{"formula": "Se-substituted In2O3 (Ia-3, 1.04% of O atoms replaced, dopant density 4.8×10²⁰ cm⁻³)", "case": "neutral dopants in a periodic supercell, undoped r2SCAN lattice parameters, without SOC", "xc": "r²SCAN", "remark": "not checked against measurements", "calculated average energy of the lowest dopant band in the gap above the VB edge [eV]": 0.30, "calculated low-energy edge of the first impurity band in the forbidden gap, referenced to the valence band edge [eV]": 0.18, "calculated upper band edge of the lowest dopant band within the bandgap, referenced to the VBM [eV]": 0.43, "fractional occupation of the lowest impurity band within the gap [%]": 100, "Se-projected weight of the lowest gap impurity band [%]": 25, "selenium-neighbour weight of the lowest impurity band in the gap [%]": 8}